| Crystal | Case | Method | Remark | Gibbs free energy change on adsorption (harmonic) at 200 °C and 10 Pa [eV] | Gibbs free energy change on adsorption (harmonic) at 300 °C and 10 Pa [eV] | Gibbs free energy change on adsorption (harmonic) at 400 °C and 10 Pa [eV] |
|---|---|---|---|---|---|---|
| SiCl$_2$ on Mo(110) | - | RPBE//rev-vdW-DF2 | the same calculation in rev-vdW-DF2 missed its lab check on binding energies | -0.82 | -0.57 | -0.31 |
| Hacac(ads) on Ru(10$\bar{1}$5) | Hacac: acetylacetone (enol) | optB88-vdW//rev-vdW-DF2 | the same calculation in rev-vdW-DF2 missed its lab check on binding energies | -0.99 | -0.70 | -0.41 |